First-principles data

| crystal | system | method | remark | passivation reaction energy (negative if exothermic) exchanging atoms with F2 molecules and O2 molecules (Fermi level at mid-gap of monolayer WSe2) [eV] |
|---|---|---|---|---|
| O dangling bond (backed by one Al and one H) with F in place of the O near the interface of amorphous Al2O3 on monolayer WSe2 | within non-crystalline Al2O3, 1.9 Å from interface no. 2 | r²SCAN+rVV10 | one site in one model; includes a wider rearrangement of the stack; not checked against measurements | -1.55 |